[ωB97M-V//r2SCAN+rVV10] α-cristobalite SiO2(101) with 4.9 single silanols per nm², reaction O-Ni(C5H5)* + N2H4 → O-Ni(NHNH2)* + CpH (co-reactant's ligand exchange; following O-H* + NiCp2 → O-Ni(C5H5)* + CpH; the grafted Ni is bonded to one O of the surface), 1.63 nm² cell (remark: not checked against measurements): adsorption energy before reaction (negative if bound) = -1.22 eV, reaction energy (from the separated reactants to the separated products) = 0.57 eV, reaction energy (from the separated reactants to the adsorbed products, before desorption) = 0.58 eV, desorption energy of the gaseous product = -0.01 eV
[r2SCAN+rVV10] Cl-terminated Si(111), reaction SiH4(g) + Cl* → SiH3* + HCl(g) (exchange with a surface group; the two bonds swap partners) at a surface Si atom, computational cell spanning 1.15 nm^2 (remark: not checked against measurements): adsorption energy before reaction (negative if bound) = -0.14 eV, reaction energy (from the separated reactants to the separated products) = 0.64 eV, reaction energy (from the separated reactants to the adsorbed products, before desorption) = 0.46 eV, desorption energy of the gaseous product = 0.18 eV
[rev-vdW-DF2//r2SCAN+rVV10] germanium (100) surface in the 2×1 reconstruction with one hydrogen atom at each end of every dimer, etch step (*Ge)2(*GeH)GeCl + HCl(g) → (*Ge)(*GeH)GeCl2 + *GeH (HCl breaking the Ge-Ge back bond), lateral cell size: 1.28 nm² (remark: not checked against measurements): adsorption energy before reaction (negative if bound) = -0.31 eV, reaction energy (from the separated reactants to the product) = 0.13 eV
[r2SCAN+rVV10] Si0.5Ge0.5(100)-(2×1), with one H on each dimer atom, etch step H2O2(g) → H2O (near the surface, with no covalent bond to it) + O (on a further Ge and its neighbour Si), with the surface's Ge-Si parted (the first reaction of H2O2 near the Si-Si back bond of (*GeH)(*Si)2SiH), near the site: one Si that starts bonded to Si at 2.35, Ge at 2.38, Ge at 2.40 and Ge at 2.41 Å, 1.22 nm² cell (remark: not checked against measurements; one random arrangement of the alloy): adsorption energy before reaction (negative if bound) = -0.31 eV, reaction energy (from the separated reactants to the product) = -2.14 eV
[r2SCAN+rVV10] hydroxylated monoclinic HfO2(001) with 7.6×10¹⁴ cm⁻² bridging OH groups, reaction O-H* + Ta(NtBu)(NEt2)3 → O-Ta(NtBu)(NEt2)2* + HNEt2 (first ligand exchange), 1.06 nm² simulation cell (remark: not checked against measurements): adsorption energy before reaction (negative if bound) = -1.70 eV, reaction energy (from the separated reactants to the separated products) = -0.79 eV, reaction energy (from the separated reactants to the separated products, at the best site found) = -2.61 eV, reaction energy (from the separated reactants to the adsorbed products, before desorption) = -1.88 eV, desorption energy of the gaseous product = 1.09 eV
[HSE06-D3(BJ)//r2SCAN+rVV10] β-Si3N4(0001) surface with 6.0 NH2/nm² and 6.0 NH/nm², reaction N-H* + Si3H8 → N-SiH2(SiH3)* + SiH4 (first ligand exchange), computational cell spanning 1.50 nm^2 (remark: not checked against measurements): adsorption energy before reaction (negative if bound) = -0.60 eV, reaction energy (from the separated reactants to the separated products) = -0.67 eV, reaction energy (from the separated reactants to the separated products, at the best site found) = -0.75 eV, reaction energy (from the separated reactants to the adsorbed products, before desorption) = -0.97 eV, desorption energy of the gaseous product = 0.30 eV
[r2SCAN+rVV10] clean GaAs(110) under −1.5% biaxial strain, reaction AsH3(g) → AsH2* + H* (dissociative adsorption; AsH2 goes to the Ga atom and H to the As atom) at two bonded surface atoms (bare Ga and bare As), 1.31 nm² simulation cell (remark: not checked against measurements): adsorption energy before reaction (negative if bound) = -0.65 eV, reaction energy (from the separated reactants to the product) = -0.15 eV, reaction energy (from the separated reactants to the product, at the best site found) = -0.73 eV
[r2SCAN+rVV10] clean (-111) facet of m-ZrO2, ligand transfer O* + Htfac → O-H* + tfac* (tfac = trifluoroacetylacetonate), which hands tfac to a top Zr atom (originally bonded to 6 O), in-plane supercell area: 1.33 nm2 (remark: not checked against measurements): adsorption energy before reaction (negative if bound) = -1.42 eV, reaction energy (from the separated reactants to the product) = -2.46 eV, reaction energy (from the separated reactants to the product, in the surface's lowest form found) = -2.80 eV